compound; symmetry; system; method; density of states within about 0.4 eV of the Fermi energy [states/eV per atom]
Pd₂Sn; P6̄2m, #189; Pb_{Sn} (11-fold site), x_Pb = 16.7%; HISS; 0.214